First-principles data

trigonal ordered GaP0.5As0.5 [No. 156], +2.4% (0001) biaxial strain by PBE+D3 → frequency of the lowest Γ-point optical mode (negative values denote imaginary frequencies) 62.48 cm⁻¹
orthorhombic In6P5As [No. 21] by r²SCAN → frequency of the lowest Γ-point optical mode (negative values denote imaginary frequencies) 60.68 cm⁻¹